AlCu [C2/m] | DFT (LDA) (remark: doubtful: it includes the strain energy of another functional's geometry) | energy of formation: -0.13 eV/atom; vs observed: AlCu (η2, C2/m): formation enthalpy -39.9 kJ/mol
HfZr2N3 [P-3m1] | DFT-PBEsol | energy of formation: -1.98 eV/atom
RuIr6(100) slab [C2/m], 4.2 Å film | DFT-PBEsol | surface energy: 3.55 J/m2
MoSn2(0001) slab [P6222], 4.9 Å film | DFT-PBE (remark: doubtful: it includes the strain energy of another functional's geometry) | surface energy: 0.93 J/m2
Cs2HfS3 [P21/m] | PET-MAD-S 1.6 (machine-learned potential) | lowest optical phonon at the zone centre (negative if imaginary): 37.04 cm⁻¹
B2 MgAu | PET-MAD-S 1.6 (machine-learned potential) | shear modulus (Hill average): 29.06 GPa | Young's modulus (Hill average): 77.34 GPa | elastic constant C11: 92.19 GPa | elastic constant C12: 68.06 GPa | elastic constant C44: 51.61 GPa | Poisson's ratio (Hill average): 0.331
Ba2MgInGe2 [Pmm2], Cd substituting for Mg, 1 in 4 | DFT-PBEsol | density of states within about 0.4 eV of the Fermi level: 0.475 states/eV per atom
PbFCl-type SrFBr(100) slab, 6.3 Å film | DFT-PBE | surface energy: 0.50 J/m2
Sn3SiO8 [P2] | DFT (r2SCAN) | mean distance from Sn to its 6 nearest neighbours: 2.061 Å | mean distance from Si to its 6 nearest neighbours: 1.826 Å
alpha-LiFeO2-type LiInO2(100) slab, 6.5 Å film | PBE+rVV10L | calculated smallest direct gap: 2.079 eV
SnGe7 [P-43m], neutral Ge vacancy (next to 4 Ge), 32-atom cell | GFN1-xTB (tight binding) | density of states within about 0.4 eV of the Fermi level: 0.305 states/eV per atom
CoAl4(10-11) slab [R-3m], 4.9 Å film | DFT-PBE | density of states within about 0.2 eV of the Fermi level: 0.535 states/eV per atom | spin polarisation near the Fermi level: -0.84 % | largest spin moment on one atom: 0.883 μB
ordered Ga0.5Al0.5Te [P3m1] | PET-MAD-S 1.6+D3(BJ) (machine-learned potential) | lowest optical phonon at the zone centre (negative if imaginary): 12.38 cm⁻¹
SnPb2Mg3Se6 [C2/m] | PET-OMat-S (machine-learned potential) | transverse speed of sound in a polycrystal: 2.151 km/s | elastic Debye temperature: 243.7 K
TaNbN2 [P-3m1], (10-10) surface, 7.5 Å film | DFT-PBE | work function: 4.35 eV
Si2GeN4 [P21/m], C replacing N (site 2 of 4), 1 in 16 | WC (remark: doubtful: it includes the strain energy of another functional's geometry) | substitution energy: 3.63 eV
GeSi3H, sheet | DFT-PBEsol | electron affinity: 3.90 eV
B2NP(11-20) slab [R3m], 5.8 Å film | DFT-PBE | ionization energy: 5.38 eV
AgAl3, (100) film, about 10 Å thick ({111} on the underlying cubic axes), with Sn for the outermost Al | DFT-PBE | mean distance to the nearest neighbour: 2.843 Å | height between the outermost atoms: 10.83 Å | distance from a replaced site to the nearest atom of the rest of the film: 2.908 Å
L21 MnAu2Al, neutral vacant Mn site, 32-atom cell, from the pure elements | DFT-PBE | defect formation energy: 0.19 eV
TiAlO3 [R3c], (11-20) surface, 5.0 Å film | DFT-PBEsol | density of states within about 0.2 eV of the Fermi level: 0.285 states/eV per atom | spin polarisation near the Fermi level: 99.58 % | largest spin moment on one atom: 0.725 μB
ordered PtS0.5Te0.5 [R3m], sheet, 3 layers | DFT (LDA) | density of states within about 0.2 eV of the Fermi level: 0.518 states/eV per atom
Mg2AlNbO6 [R3] | mBJ | calculated widest gap near the Fermi level: 4.844 eV | calculated gap between filled and empty levels: 4.844 eV
Ge2Sb2SeTe4 [Cm] | DFT (r2SCAN) | mean distance from Ge to its 6 nearest neighbours: 3.022 Å
Li2SnN2(10-11) slab [P-3m1], 10.0 Å film | HSE06@PBE | calculated smallest direct gap: 1.907 eV
defect chalcopyrite CdAl2Te4 [I-4], Au replacing Cd, 1 in 5 | DFT-PBE | substitution energy: 1.41 eV
SnGeSi22 [P1] | DFT-PBEsol | volume: 20.7 Å³/atom
rutile (TiO2) | DFT (LDA) | calculated widest gap near the Fermi level: 1.710 eV | calculated gap between filled and empty levels: 1.710 eV; vs observed: band gap 3.1 eV (rutile)
InAs, (110) film, about 13 Å thick | hybrid DFT (HSE06) | electron affinity: 4.02 eV
Al2B3P5 [Cm] | DFT (LDA) (remark: doubtful: it includes the strain energy of another functional's geometry) | energy of formation: -0.32 eV/atom
BaMg14Ga [Amm2], Ag substituting for Mg (site 1 of 7), 1 in 28 | DFT (LDA) | density of states within about 0.4 eV of the Fermi level: 0.454 states/eV per atom
Fe2Co3Ag3 [P4mm] | PET-OMat-S (machine-learned potential) | bulk modulus: 121 GPa